Calculated properties

| Formula | Space group | Case | Method | Remark | Result |
|---|---|---|---|---|---|
| alpha-Al₂O₃ | - | substitutional Sn on the Al site (Sn_Al), charge +1 | DFT (r2SCAN) | - | on-site force constant of Sn along the softest direction 31.5 eV/Å²; on-site force constant of Sn along the intermediate principal axis 38.8 eV/Å²; Sn self-force constant along the stiffest principal axis 38.8 eV/Å² |
| cubic BAs | F4̄3m | substitutional Sn on the B site (Sn_B), charge +1 | DFT (PBEsol) | from a small supercell, whose images affect the defect strongly | direction-independent on-site spring constant k of tin 18.8 eV/Å² |
| cassiterite (SnO₂) | - | - | DFT (r2SCAN) | - | on-site force constant of Sn along the softest direction 20.3 eV/Å²; on-site force constant of Sn along the intermediate principal axis 25.1 eV/Å²; Sn self-force constant along the stiffest principal axis 33.6 eV/Å² |
| zinc-blende ZnSe | - | substitutional Sn on the Zn site (Sn_Zn), charge +2 | DFT (PBEsol) | - | direction-independent on-site spring constant k of tin 11.1 eV/Å² |
| beta-SiC | - | substitutional Sn on the C site (Sn_C), neutral | DFT (PBEsol) | - | direction-independent on-site spring constant k of tin 24.8 eV/Å² |
| zinc-blende GaP | - | substitutional Sn on the P site (Sn_P), charge -1 | DFT (r2SCAN) | - | direction-independent on-site spring constant k of tin 13.8 eV/Å² |